Formula & Symmetry & Functional & Formation energy [eV/atom] & lab value \\
\hline
sodium niobium oxide & No. 160 & DFT (r2SCAN) & -2.72 & NaNbO3 (Pbcm): formation enthalpy = -1315.9 kJ/mol (298 K) \\